Computed values

an unsupported (110) nanosheet comprising 8 cationic layers of orthorhombic Pca21-HfO2 (polar c axis, coverage of 1 H2O per 36 Å² on each face) was studied in one-shot HSE06 on r2SCAN+rVV10 orbitals and geometries (remark: not checked against measurements), where its ΔE vs. bulk m-phase (P21/c) and free H2O at 0 K equals 279.6 meV per cation and its energy of the uncleaved crystal above the bulk monoclinic phase (space group P21/c) equals 71.9 meV per cation.